Simulation summary

Within PBEsol, tetragonal BaNiGe in P4/nmm, no. 129 (on the lattice of CaNiGe) (remark: doubtful) is found to have a Drude plasma energy (along c) of 2.636 eV.